a free-standing (111) film of 5 cation layers cut from monoclinic (P21/c) Hf0.5Zr0.5O2, Hf and Zr in alternate planes, at +1.5% biaxial strain, bare; r2SCAN+rVV10 (remark: not checked against measurements); effective coordination number (ECoN) of cation layer 1, counted from the surface (average of the two surfaces): 5.45; effective coordination number (ECoN) of cation layer 2, counted from the surface (average of the two surfaces): 6.7; effective coordination number (ECoN) of cation layer 3, counted from the surface (average of the two surfaces): 6.7
free-standing (001) slab of monoclinic (P21/c) HfO2 with 6 cation layers, -3% in-plane biaxial strain, unpassivated; r2SCAN+rVV10 (remark: not checked against measurements); effective coordination number (ECoN) of cation layer 1, counted from the surface (average of the two surfaces): 4.8; effective coordination number (ECoN) of cation layer 2, counted from the surface (average of the two surfaces): 6.2; effective coordination number (ECoN) of cation layer 3, counted from the surface (average of the two surfaces): 6.4
free-standing ZrO2 slab (parent phase: tetragonal P42/nmc, orientation: (110), cation layers: 7), indices defined for lattice constants 3.6, 3.6, 5.2 Å, nothing adsorbed; r2SCAN+rVV10 (remark: not checked against measurements; it may have no barrier to the lower form; only metastable); effective coordination number (ECoN) of cation layer 1, counted from the surface (average of the two surfaces): 4.8; effective coordination number (ECoN) of cation layer 2, counted from the surface (average of the two surfaces): 6.3; effective coordination number (ECoN) of cation layer 3, counted from the surface (average of the two surfaces): 6.6; effective coordination number (ECoN) of cation layer 4, counted from the surface (average of the two surfaces): 6.6